Simulation summary

When Ba$_7$BiCu$_4$Ir$_4$O$_{24}$ [P4$_2$] is calculated with r²SCAN+U, the modulus of elasticity in shear is 53 GPa and the Young's modulus is 137 GPa.
We ran r²SCAN+U on Ti$_8$O$_{13}$ [R$\bar{3}$] and found that its modulus of elasticity in shear is 67 GPa and its Young's modulus is 176 GPa.
We ran r²SCAN on AlCr$_3$O$_6$ [R3] and found that its modulus of elasticity in shear is 131 GPa and its Young's modulus is 332 GPa.
We ran r²SCAN on SrLaNiO$_4$ [Cmcm] and found that its modulus of elasticity in shear is 83 GPa and its Young's modulus is 211 GPa.